{"formula": "a Si dangling bond (backed by three N) with B in place of the Si near the interface of Si3N4 on the polar faces of Al0.25Ga0.75N", "case": "5.1 Å into the amorphous Si3N4 from interface 2, the N face, (000-1), of Al0.25Ga0.75N against Si3N4", "xc": "HISS", "remark": "one site in one model; not checked against measurements", "passivation reaction energy (negative if exothermic) exchanging atoms with α-rhombohedral B and Si (Fermi level at mid-gap of Al0.25Ga0.75N) [eV]": -1.43}